First-principles data

Compound  Space group  Functional  V/N [Å³ per atom]
InTaN2  Ima2  r2SCAN  17.1